Computed values

compound, space group, system, method, remark, result
theta-alumina, -, "pair made of a silicon substitutional on aluminum and a hydrogen interstitial defect (Si_Al–H_i), ground-state configuration in each charge state", r2SCAN, the pair may not be bound; not checked against measurements, "lowest eigenvalue of the elastic dipole tensor in charge state +2, with the Fermi level at the VBM (positive for lattice expansion) -4.1 eV; intermediate principal double-force moment of the defect (elastic dipole, positive = expansive), charge +2, Fermi level at the top of the valence band 2.2 eV; P_max(q = +2, E_F = E_VBM), largest eigenvalue of the elastic dipole tensor (positive = expansion) 5.8 eV"
β-gallium oxide, -, "pair made of a fluorine substitutional on oxygen and a hydrogen interstitial defect (F_O–H_i), ground-state configuration in each charge state", r2SCAN, the pair may not be bound; not checked against measurements, "lowest eigenvalue of the elastic dipole tensor in charge state +2, with the Fermi level at the VBM (positive for lattice expansion) 0.9 eV; intermediate principal double-force moment of the defect (elastic dipole, positive = expansive), charge +2, Fermi level at the top of the valence band 6.2 eV; P_max(q = +2, E_F = E_VBM), largest eigenvalue of the elastic dipole tensor (positive = expansion) 6.6 eV"
IGZO, No. 10, "pair made of a silicon substitutional on gallium and a zinc-on-gallium antisite defect (SiGa–ZnGa), ordered cation arrangement, most stable geometry at each charge q", DD-r2SCAN, the supercell may bias an open shell's anisotropy; not checked against measurements, "lowest eigenvalue of the elastic dipole tensor in charge state +1, with the Fermi level at the VBM (positive for lattice expansion) -0.8 eV; intermediate principal double-force moment of the defect (elastic dipole, positive = expansive), charge +1, Fermi level at the top of the valence band -0.4 eV; P_max(q = +1, E_F = E_VBM), largest eigenvalue of the elastic dipole tensor (positive = expansion) 8.9 eV"
Cu2O, Pn-3m, "Cl on O's site next to interstitial H, in its lowest form at each charge", HSE06, not checked against measurements, lowest principal elastic dipole moment at charge 0 (positive sign: defect expands the lattice) 4.7 eV; second-largest principal component of the elastic dipole tensor for charge state 0 (positive if the defect expands the lattice) 7.5 eV; maximum eigenvalue of the elastic dipole tensor P_ij for q = 0 (positive = expansive) 11.0 eV
diamond (carbon), -, "iridium at a substitutional site (IrC), ground-state configuration in each charge state", HSE06, -, lowest principal elastic dipole moment at charge 0 (positive sign: defect expands the lattice) 36.5 eV; second-largest principal component of the elastic dipole tensor for charge state 0 (positive if the defect expands the lattice) 36.5 eV; maximum eigenvalue of the elastic dipole tensor P_ij for q = 0 (positive = expansive) 47.3 eV
wurtzite zinc oxide, -, "pair made of a silicon substitutional on zinc and a zinc vacancy (SiZn–VZn), ground-state configuration in each charge state", r2SCAN, not checked against measurements, lowest principal elastic dipole moment at charge 0 (positive sign: defect expands the lattice) -4.5 eV; second-largest principal component of the elastic dipole tensor for charge state 0 (positive if the defect expands the lattice) -3.8 eV; maximum eigenvalue of the elastic dipole tensor P_ij for q = 0 (positive = expansive) -1.5 eV
diamond cubic silicon, -, "pair made of carbon at a substitutional site and a fluorine interstitial defect (C_Si–F_i), ground-state configuration in each charge state", DD-r2SCAN, -, "lowest eigenvalue of the elastic dipole tensor in charge state +1, with the Fermi level at the VBM (positive for lattice expansion) -12.0 eV; intermediate principal double-force moment of the defect (elastic dipole, positive = expansive), charge +1, Fermi level at the top of the valence band -11.2 eV; P_max(q = +1, E_F = E_VBM), largest eigenvalue of the elastic dipole tensor (positive = expansion) 0.8 eV"
low quartz (silica), -, "iron interstitial defect (Fe_i), ground-state configuration along the migration path", HSE06, the supercell may bias an open shell's anisotropy; not checked against measurements, "lowest eigenvalue of the elastic dipole tensor in charge state +2, with the Fermi level at the VBM (positive for lattice expansion) -2.3 eV; intermediate principal double-force moment of the defect (elastic dipole, positive = expansive), charge +2, Fermi level at the top of the valence band -0.9 eV; P_max(q = +2, E_F = E_VBM), largest eigenvalue of the elastic dipole tensor (positive = expansion) 4.1 eV"
3C-silicon carbide, No. 216, "pair made of a boron substitutional on carbon and a boron substitutional on carbon (BC–BC), ground-state configuration in each charge state", DD-r2SCAN, not checked against measurements, lowest principal elastic dipole moment at charge 0 (positive sign: defect expands the lattice) -6.2 eV; second-largest principal component of the elastic dipole tensor for charge state 0 (positive if the defect expands the lattice) 21.8 eV; maximum eigenvalue of the elastic dipole tensor P_ij for q = 0 (positive = expansive) 22.2 eV
HfO2, Pca21, "vacancy of Hf next to a vacancy of O, in its lowest form at each charge", DD-r2SCAN, the supercell may bias an open shell's anisotropy; a doubtful electronic state; not checked against measurements, "lowest eigenvalue of the elastic dipole tensor in charge state -3, with the Fermi level at the VBM (positive for lattice expansion) 2.9 eV; intermediate principal double-force moment of the defect (elastic dipole, positive = expansive), charge -3, Fermi level at the top of the valence band 13.5 eV; P_max(q = -3, E_F = E_VBM), largest eigenvalue of the elastic dipole tensor (positive = expansion) 15.0 eV"
C54-titanium disilicide, -, niobium substitutional on titanium (NbTi), RPBE, not checked against measurements, lowest principal elastic dipole moment (positive sign: defect expands the lattice) 1.0 eV; intermediate eigenvalue of the elastic dipole tensor (positive for lattice expansion) 1.0 eV; largest eigenvalue of the defect force-dipole tensor (positive when the defect expands the lattice) 1.6 eV
wurtzite gallium nitride, No. 186, "pair made of a gallium vacancy and a fluorine interstitial defect (V_Ga–F_i), ground-state configuration in each charge state", DD-r2SCAN, not checked against measurements, "lowest eigenvalue of the elastic dipole tensor in charge state -2, with the Fermi level at the VBM (positive for lattice expansion) 8.1 eV; intermediate principal double-force moment of the defect (elastic dipole, positive = expansive), charge -2, Fermi level at the top of the valence band 10.0 eV; P_max(q = -2, E_F = E_VBM), largest eigenvalue of the elastic dipole tensor (positive = expansion) 14.1 eV"
3C-gallium phosphide, -, "pair made of a nitrogen substitutional on phosphorus and a phosphorus vacancy (NP–VP), ground-state configuration in each charge state", HSE06, not checked against measurements, "lowest eigenvalue of the elastic dipole tensor in charge state +1, with the Fermi level at the VBM (positive for lattice expansion) -22.1 eV; intermediate principal double-force moment of the defect (elastic dipole, positive = expansive), charge +1, Fermi level at the top of the valence band -14.5 eV; P_max(q = +1, E_F = E_VBM), largest eigenvalue of the elastic dipole tensor (positive = expansion) -8.9 eV"
β-silicon nitride, No. 176, "pair made of a carbon substitutional on silicon and a nitrogen vacancy (CSi–VN), ground-state configuration in each charge state", r2SCAN, not checked against measurements, "lowest eigenvalue of the elastic dipole tensor in charge state +3, with the Fermi level at the VBM (positive for lattice expansion) -20.6 eV; intermediate principal double-force moment of the defect (elastic dipole, positive = expansive), charge +3, Fermi level at the top of the valence band -0.6 eV; P_max(q = +3, E_F = E_VBM), largest eigenvalue of the elastic dipole tensor (positive = expansion) 10.9 eV"
MnP-type nickel monosilicide, -, ruthenium substitutional on nickel (RuNi), RPBE, not checked against measurements, lowest principal elastic dipole moment (positive sign: defect expands the lattice) 2.2 eV; intermediate eigenvalue of the elastic dipole tensor (positive for lattice expansion) 4.1 eV; largest eigenvalue of the defect force-dipole tensor (positive when the defect expands the lattice) 6.9 eV
argutite (germanium dioxide), -, "pair made of an arsenic substitutional on germanium and a germanium vacancy (AsGe–VGe), ground-state configuration in each charge state", r2SCAN, not checked against measurements, "lowest eigenvalue of the elastic dipole tensor in charge state -3, with the Fermi level at the VBM (positive for lattice expansion) 3.8 eV; intermediate principal double-force moment of the defect (elastic dipole, positive = expansive), charge -3, Fermi level at the top of the valence band 8.1 eV; P_max(q = -3, E_F = E_VBM), largest eigenvalue of the elastic dipole tensor (positive = expansion) 13.1 eV"
wurtzite aluminum nitride, No. 186, "pair made of a germanium substitutional on aluminum and an aluminum vacancy (GeAl–VAl), ground-state configuration in each charge state", DD-r2SCAN, not checked against measurements, lowest principal elastic dipole moment at charge 0 (positive sign: defect expands the lattice) 3.6 eV; second-largest principal component of the elastic dipole tensor for charge state 0 (positive if the defect expands the lattice) 4.6 eV; maximum eigenvalue of the elastic dipole tensor P_ij for q = 0 (positive = expansive) 7.6 eV
fcc rhodium, -, "chromium-vacancy complex (CrRh–VRh), ground-state configuration along the migration path", r2SCAN, the same calculation in PBEsol missed its lab check, lowest principal elastic dipole moment (positive sign: defect expands the lattice) -9.4 eV; intermediate eigenvalue of the elastic dipole tensor (positive for lattice expansion) -9.4 eV; largest eigenvalue of the defect force-dipole tensor (positive when the defect expands the lattice) -9.3 eV
cassiterite (tin dioxide), -, "ruthenium substitutional on tin (RuSn), ground-state configuration in each charge state", r2SCAN, the supercell may bias an open shell's anisotropy; not checked against measurements, lowest principal elastic dipole moment at charge 0 (positive sign: defect expands the lattice) -5.5 eV; second-largest principal component of the elastic dipole tensor for charge state 0 (positive if the defect expands the lattice) -5.5 eV; maximum eigenvalue of the elastic dipole tensor P_ij for q = 0 (positive = expansive) -4.1 eV
cubic indium phosphide, No. 216, "phosphorus self-interstitial (P_i), ground-state configuration in each charge state", HSE06, -, "lowest eigenvalue of the elastic dipole tensor in charge state -1, with the Fermi level at the VBM (positive for lattice expansion) 6.7 eV; intermediate principal double-force moment of the defect (elastic dipole, positive = expansive), charge -1, Fermi level at the top of the valence band 9.8 eV; P_max(q = -1, E_F = E_VBM), largest eigenvalue of the elastic dipole tensor (positive = expansion) 13.4 eV"
periclase (magnesium oxide), -, "osmium substitutional on magnesium (OsMg), ground-state configuration in each charge state", DD-r2SCAN, the supercell may bias an open shell's anisotropy; not checked against measurements, "lowest eigenvalue of the elastic dipole tensor in charge state +2, with the Fermi level at the VBM (positive for lattice expansion) 5.0 eV; intermediate principal double-force moment of the defect (elastic dipole, positive = expansive), charge +2, Fermi level at the top of the valence band 6.2 eV; P_max(q = +2, E_F = E_VBM), largest eigenvalue of the elastic dipole tensor (positive = expansion) 6.2 eV"
A-type lanthanum oxide, -, "iron substitutional on lanthanum (FeLa), ground-state configuration in each charge state", r2SCAN, the supercell may bias an open shell's anisotropy; not checked against measurements, "lowest eigenvalue of the elastic dipole tensor in charge state +1, with the Fermi level at the VBM (positive for lattice expansion) -8.9 eV; intermediate principal double-force moment of the defect (elastic dipole, positive = expansive), charge +1, Fermi level at the top of the valence band -7.2 eV; P_max(q = +1, E_F = E_VBM), largest eigenvalue of the elastic dipole tensor (positive = expansion) 1.6 eV"
bixbyite indium oxide, -, "carbon substitutional on oxygen (CO), ground-state configuration in each charge state", DD-r2SCAN, not checked against measurements, "lowest eigenvalue of the elastic dipole tensor in charge state +2, with the Fermi level at the VBM (positive for lattice expansion) 7.4 eV; intermediate principal double-force moment of the defect (elastic dipole, positive = expansive), charge +2, Fermi level at the top of the valence band 17.3 eV; P_max(q = +2, E_F = E_VBM), largest eigenvalue of the elastic dipole tensor (positive = expansion) 19.0 eV"
zinc-blende GaAs, F-43m, "interstitial O, in the lowest form on its migration path", HSE06, the same calculation in r2SCAN missed its lab check, lowest principal elastic dipole moment at charge 0 (positive sign: defect expands the lattice) 2.6 eV; second-largest principal component of the elastic dipole tensor for charge state 0 (positive if the defect expands the lattice) 2.8 eV; maximum eigenvalue of the elastic dipole tensor P_ij for q = 0 (positive = expansive) 13.0 eV
HfZrO4, Pc, "interstitial Cu, an ordered alloy, in the lowest form on its migration path", r2SCAN, a rival form or path lies close; the supercell may bias an open shell's anisotropy; not checked against measurements, "lowest eigenvalue of the elastic dipole tensor in charge state +2, with the Fermi level at the VBM (positive for lattice expansion) 10.2 eV; intermediate principal double-force moment of the defect (elastic dipole, positive = expansive), charge +2, Fermi level at the top of the valence band 10.9 eV; P_max(q = +2, E_F = E_VBM), largest eigenvalue of the elastic dipole tensor (positive = expansion) 22.6 eV"
CaF2, Fm-3m, "La on Ca's site, in its lowest form at each charge", DD-r2SCAN, the supercell may bias an open shell's anisotropy; not checked against measurements, lowest principal elastic dipole moment at charge 0 (positive sign: defect expands the lattice) 5.2 eV; second-largest principal component of the elastic dipole tensor for charge state 0 (positive if the defect expands the lattice) 8.9 eV; maximum eigenvalue of the elastic dipole tensor P_ij for q = 0 (positive = expansive) 8.9 eV
fcc Ir, Fm-3m, "interstitial He, in the lowest form on its migration path", PBEsol, this method missed its lab check, lowest principal elastic dipole moment (positive sign: defect expands the lattice) 11.6 eV; intermediate eigenvalue of the elastic dipole tensor (positive for lattice expansion) 16.2 eV; largest eigenvalue of the defect force-dipole tensor (positive when the defect expands the lattice) 22.8 eV
zinc-blende ZnS, F-43m, "interstitial H, in the lowest form on its migration path", PBEsol, not checked against measurements, "lowest eigenvalue of the elastic dipole tensor in charge state +1, with the Fermi level at the VBM (positive for lattice expansion) 5.8 eV; intermediate principal double-force moment of the defect (elastic dipole, positive = expansive), charge +1, Fermi level at the top of the valence band 5.8 eV; P_max(q = +1, E_F = E_VBM), largest eigenvalue of the elastic dipole tensor (positive = expansion) 8.2 eV"
zircon-type hafnium silicate, -, "hafnium–oxygen divacancy (VHf–VO), ground-state configuration in each charge state", DD-r2SCAN, the supercell may bias an open shell's anisotropy; not checked against measurements, "lowest eigenvalue of the elastic dipole tensor in charge state -3, with the Fermi level at the VBM (positive for lattice expansion) 8.1 eV; intermediate principal double-force moment of the defect (elastic dipole, positive = expansive), charge -3, Fermi level at the top of the valence band 11.7 eV; P_max(q = -3, E_F = E_VBM), largest eigenvalue of the elastic dipole tensor (positive = expansion) 20.8 eV"
khatyrkite (copper dialuminide), -, niobium substitutional on copper (NbCu), RPBE, not checked against measurements, lowest principal elastic dipole moment (positive sign: defect expands the lattice) 7.9 eV; intermediate eigenvalue of the elastic dipole tensor (positive for lattice expansion) 7.9 eV; largest eigenvalue of the defect force-dipole tensor (positive when the defect expands the lattice) 9.1 eV
CuAu-type InGaAs2, -, "chlorine interstitial defect (Cl_i), ordered alloy, lowest-energy configuration along the migration path", HSE06, a rival form or path lies close; not checked against measurements, "lowest eigenvalue of the elastic dipole tensor in charge state +1, with the Fermi level at the VBM (positive for lattice expansion) 5.3 eV; intermediate principal double-force moment of the defect (elastic dipole, positive = expansive), charge +1, Fermi level at the top of the valence band 6.4 eV; P_max(q = +1, E_F = E_VBM), largest eigenvalue of the elastic dipole tensor (positive = expansion) 20.1 eV"